Calculated properties

Task: estimate the hybrid DFT (HSE06) result for KOsBr6 (space group C2/c).
Answer: computed band gap E_g 1.60 eV

Q: What does hybrid DFT (HSE06) give for Nd2MgTiO6 (space group P2_1/c, no. 14) (remark: 4f levels left out)?
A: The computed band gap E_g is 5.04 eV.

Task: estimate the hybrid DFT (HSE06) result for C10H16N4O8P2 (space group P-1, no. 2).
Answer: computed band gap E_g 2.89 eV

Task: estimate the hybrid DFT (HSE06) result for Zn2VO4(OH) (space group Pnma).
Answer: computed band gap E_g 4.36 eV

Task: estimate the r2SCAN+rVV10 result for Ba5Cd2As4O2 (space group C2/m, no. 12).
Answer: computed band gap E_g 0.45 eV

Task: estimate the hybrid DFT (HSE06) result for AgTiO(PO4) (space group C2/c, no. 15).
Answer: computed band gap E_g 3.07 eV

Task: estimate the hybrid DFT (HSE06) result for Na2MoO4 (space group Fddd, no. 70).
Answer: computed band gap E_g 5.66 eV
Measurements on Na2MoO4 (Fd-3m) find an optical gap of 4.57 eV (absorption edge from [F(R)hv]^2 plot, UV-Vis diffuse reflectance).

Q: What does DFT (r2SCAN) give for Zr4AlC2Bi (space group P-6m2, no. 187)?
A: The computed band gap E_g is 0.00 eV.

Task: estimate the hybrid DFT (HSE06) result for La3Fe4CmO12 (space group Pm, no. 6).
Answer: computed band gap E_g 3.63 eV

Task: estimate the r2SCAN+rVV10 result for PbSF (space group Cmce, no. 64).
Answer: computed band gap E_g 1.31 eV

Q: What does hybrid DFT (HSE06) give for SrGa2Br6 (space group R3, no. 146)?
A: The computed band gap E_g is 4.19 eV.

Task: estimate the hybrid DFT (HSE06) result for Li2PaSe3 (space group Immm, no. 71).
Answer: computed band gap E_g 2.08 eV

Task: estimate the DFT (r2SCAN) result for KPdPaS3 (space group Cmcm, no. 63).
Answer: computed band gap E_g 0.77 eV

Task: estimate the hybrid DFT (HSE06) result for Sc4Sn3 (space group I-43d, no. 220).
Answer: computed band gap E_g 0.00 eV

Task: estimate the hybrid DFT (HSE06) result for Na3CeNp2N6 (space group C2/m, no. 12).
Answer: computed band gap E_g 0.00 eV

Q: What does hybrid DFT (HSE06) give for CoPdO3 (space group R-3)?
A: The computed band gap E_g is 2.28 eV.

Q: What does hybrid DFT (HSE06) give for eitelite Na2Mg(CO3)2?
A: The computed band gap E_g is 6.58 eV.

Task: estimate the hybrid DFT (HSE06) result for Ba2FeAs2O6 (space group C2/m, no. 12).
Answer: computed band gap E_g 3.00 eV

Q: What does r2SCAN+rVV10 give for Na2LiI3 (space group Immm, no. 71)?
A: The computed band gap E_g is 4.60 eV.

Q: What does DFT (r2SCAN) give for EuIrTlH6 (space group F-43m, no. 216)?
A: The computed band gap E_g is 0.24 eV.

Task: estimate the DFT (r2SCAN) result for Sc6Fe5Al7 (space group P6_3/mcm, no. 193).
Answer: computed band gap E_g 0.00 eV

Q: What does r2SCAN+U give for CaCoFeF6 (space group P4_2nm, no. 102)?
A: The computed band gap E_g is 2.74 eV.

Q: What does DFT (r2SCAN) give for TaNi2Al3 (space group P4/mmm, no. 123)?
A: The computed band gap E_g is 0.00 eV.

Q: What does hybrid DFT (HSE06) give for Ba6P3O (space group Cmc2_1, no. 36)?
A: The computed band gap E_g is 0.00 eV.

Q: What does DFT (r2SCAN) give for ordered LiHg0.5Zn0.5F4 (space group C2/m, no. 12)?
A: The computed band gap E_g is 0.00 eV.

Q: What does hybrid DFT (HSE06) give for Nb7O13 (space group P-1, no. 2)?
A: The computed band gap E_g is 0.31 eV.

Q: What does hybrid DFT (HSE06) give for Na3Ce2PuTe6 (space group C2/m, no. 12)?
A: The computed band gap E_g is 1.73 eV.

Q: What does DFT (r2SCAN) give for La2NiRh (space group Amm2)?
A: The computed band gap E_g is 0.00 eV.

Task: estimate the hybrid DFT (HSE06) result for TiSiTe6 (space group C2/m, no. 12).
Answer: computed band gap E_g 0.56 eV

Q: What does hybrid DFT (HSE06) give for Na2CdFeCl6 (space group P1, no. 1)?
A: The computed band gap E_g is 3.66 eV.

Task: estimate the hybrid DFT (HSE06) result for Fr2ScBr5 (space group P4/mmm, no. 123).
Answer: computed band gap E_g 4.07 eV

Task: estimate the DFT (r2SCAN) result for CoRh2Pt6 (space group C2/m, no. 12).
Answer: computed band gap E_g 0.00 eV